Calculated properties

## K$_{3}$InBr$_{4}$ in I4/mmm, #139
r2SCAN+rVV10 results
cell volume per atom: 35 Å^3/atom

## Ca$_{2}$Au$_{5}$Ga$_{4}$ in Fmmm, #69
r2SCAN results
average QTAIM charge of Ca: 1.48 e
average QTAIM charge of Au: -0.86 e
average QTAIM charge of Ga: 0.34 e

## Sc3Hf4ZrN8 in R-3m
r2SCAN results
interband imaginary permittivity ε″ at 0.5 eV: 34
interband imaginary permittivity ε″ at 0.75 eV: 9.1
interband imaginary permittivity ε″ at 1 eV: 3.5
interband imaginary permittivity ε″ at 1.25 eV: 1.8
interband imaginary permittivity ε″ at 1.5 eV: 0.97
interband imaginary permittivity ε″ at 2 eV: 0.41

## Fr$_{3}$PaS$_{4}$ in Cmmm, #65
r2SCAN+rVV10 results
6d-projected electron count per Pa site in the occupied bands: 2.7
5f-projected electron count per Pa site in the occupied bands: 1.7
barycentre of the filled part of the Pa 5f band referenced to the valence band edge E$_{v}$: -1.02 eV
3p-projected electron count per S site in the occupied bands: 4.8
barycentre of the filled part of the S 3p band referenced to the valence band edge E$_{v}$: -1.46 eV

## YPtP in P6$_{3}$/mmc, #194
r2SCAN results
average QTAIM charge of Y: 1.87 e
average QTAIM charge of Pt: -1.14 e
average QTAIM charge of P: -0.72 e

## Zr$_{4}$RhAl in I422, #97
r2SCAN results
second-order elastic constant C$_{11}$: 170 GPa
second-order elastic constant C$_{12}$: 108 GPa
second-order elastic constant C$_{13}$: 92.5 GPa
second-order elastic constant C$_{33}$: 164 GPa
second-order elastic constant C$_{44}$: 37.0 GPa
second-order elastic constant C$_{66}$: 14.9 GPa

## V$_{6}$FeGa in Pm$\bar{3}$, #200
r2SCAN results
real dielectric function ε$_{1}$(633 nm): -9.5
dielectric loss factor ε″ at 633 nm wavelength: 30

## Ta$_{3}$Te$_{2}$ in I4/mmm, #139
r2SCAN+rVV10 results
ω$_{p}$: 4.27 eV
Fermi-surface rms average of v$_{F}$: 5.98 ×10⁵ m/s
product of resistivity and mean free path: 17.0 ×10⁻¹⁶ Ω m²
minimum plasma frequency: 1.76 eV
plasma frequency along the direction where it is highest: 5.08 eV
figure of merit ρλ along the optimal transport axis: 12.3 ×10⁻¹⁶ Ω m²